Calculations on neutral interstitial aluminum in triclinic Y$_8$GaAl$_2$ in #2 (cell size N$_{atoms}$ = 33) with HSE06 yield an average DOS within approximately ±0.4 eV of the Fermi level of 0.710 states/eV per atom.

Calculations on an indium-for-silver substitution in tetragonal SrAg$_2$GaSn in #107 (substituted fraction x = 1/10) with r²SCAN yield an average DOS within approximately ±0.4 eV of the Fermi level of 0.381 states/eV per atom.

With HSE06, we obtain for a neutral vacant scandium site in tetragonal ScIr$_2$In in #123 (cell size N$_{atoms}$ = 32) an average DOS within approximately ±0.4 eV of the Fermi level of 0.290 states/eV per atom.

With r²SCAN+rVV10, we obtain for Sc substituting for Ti (site 2 of 2) in Ti2WMoC3 in P1 (1 in 8) an average DOS within approximately ±0.4 eV of the Fermi level of 0.364 states/eV per atom.

With r²SCAN+SOC, we obtain for a neutral vacant palladium site (site 3 of 4) in orthorhombic Pd$_3$Bi in #51 (cell size N$_{atoms}$ = 32) an average DOS within approximately ±0.4 eV of the Fermi level of 0.518 states/eV per atom.

With LDA, we obtain for hexagonal Pd$_3$B in #182 an average DOS within approximately ±0.4 eV of the Fermi level of 0.375 states/eV per atom.

Calculations on Hf2Ta2V3C7 in R-3m with rMS-RPBEl yield an average DOS within approximately ±0.4 eV of the Fermi level of 0.412 states/eV per atom.

Calculations on a neutral Cu-on-Ir antisite in La2Ir2Cu in C2/m (30-atom cell) with r²SCAN+SOC yield an average DOS within approximately ±0.4 eV of the Fermi level of 0.606 states/eV per atom.

Calculations on Au4Cu5 in I4/mmm with LDA yield an average DOS within approximately ±0.4 eV of the Fermi level of 0.273 states/eV per atom.

With r²SCAN, we obtain for trigonal ordered TaW$_{0.5}$Mo$_{0.5}$S$_4$ in #156 an average DOS within approximately ±0.4 eV of the Fermi level of 0.317 states/eV per atom.

Calculations on tetragonal TaNi$_7$As$_2$ in #139 with HSE06 yield an average DOS within approximately ±0.4 eV of the Fermi level of 0.527 states/eV per atom.

With PBEsol, we obtain for Sb substituting for Sn (12-fold site) in ZrTi6Sn4 in C2/m (1 in 12) an average DOS within approximately ±0.4 eV of the Fermi level of 1.010 states/eV per atom.

With PBEsol, we obtain for a gallium-for-gold substitution (14-fold site) in tetragonal Ca$_3$ScAu$_4$ in #123 (substituted fraction x = 1/16) (remark: doubtful) an average DOS within approximately ±0.4 eV of the Fermi level of 0.572 states/eV per atom.

Calculations on a neutral Ni vacancy in Mo2RhNi in Pmmm (32-atom cell) with HSE06 yield an average DOS within approximately ±0.4 eV of the Fermi level of 0.503 states/eV per atom.

With r²SCAN+D3(BJ), we obtain for monoclinic Hf$_3$TaS$_2$Se$_6$ in #10 an average DOS within approximately ±0.4 eV of the Fermi level of 0.295 states/eV per atom.

Calculations on a cadmium-for-magnesium substitution in tetragonal CaMg$_4$Pd$_2$ in #136 (substituted fraction x = 1/16) with optB88-vdW yield an average DOS within approximately ±0.4 eV of the Fermi level of 0.412 states/eV per atom.

With r²SCAN, we obtain for Sc2Zr2Se3S3 in Pm an average DOS within approximately ±0.4 eV of the Fermi level of 0.270 states/eV per atom, a shear modulus (VRH average) of 37.58 GPa, an E$_{VRH}$ of 89.41 GPa, an energy relative to the composition-weighted average of ScZrSe$_3$ and ScZrS$_3$ in their P-6c2 forms of 3.701 meV atom⁻¹, an isotropic Poisson ratio (VRH) of 0.190 and a longitudinal acoustic velocity (polycrystalline average) of 4.754 km s⁻¹.

Calculations on a neutral vacant gallium site in trigonal ScAgGa in #157 (cell size N$_{atoms}$ = 27) with HSE12s yield an average DOS within approximately ±0.4 eV of the Fermi level of 0.420 states/eV per atom.

With HISS, we obtain for tetragonal La$_4$Pt in #87 an average DOS within approximately ±0.4 eV of the Fermi level of 0.996 states/eV per atom.

With PBEsol, we obtain for tetragonal BaRuRhP$_2$ in #119 an average DOS within approximately ±0.4 eV of the Fermi level of 0.400 states/eV per atom.

With r²SCAN+rVV10, we obtain for neutral platinum on the selenium site (next to 3 Sn) in trigonal SnPtSe$_4$ in #164 (cell size N$_{atoms}$ = 24) an average DOS within approximately ±0.4 eV of the Fermi level of 0.127 states/eV per atom.

Calculations on rhombohedral Ti$_3$AlC in #166 with LDA yield an average DOS within approximately ±0.4 eV of the Fermi level of 0.701 states/eV per atom.

Calculations on an antimony-for-silicon substitution (next to 3 Co, 5 Hf and 1 Si) in monoclinic Hf$_3$CoSi$_3$ in #12 (doped with 16.7% antimony) with HSE06 (remark: doubtful: the average over energy may be far from the value at the Fermi level itself, and can even change the other way) yield an average DOS within approximately ±0.4 eV of the Fermi level of 0.325 states/eV per atom.

With r²SCAN, we obtain for NbPtSi in Pnma an average DOS within approximately ±0.4 eV of the Fermi level of 0.528 states/eV per atom.